Simulation summary

| Compound | Space group | Theory | Formation energy with respect to competing phases [meV per atom] |
|---|---|---|---|
| Br3 I3 Mn1 Tc1 | P1 | r2SCAN+U | 17 |